According to DFT-HSE06, In1 Lu1 O3 (space group No. 185) has a theoretical band gap of 3.37 eV. At the DFT-HSE06 level, ordered Mg0.5Hg0.5Te (space group No. 115) shows a theoretical band gap of 1.41 eV.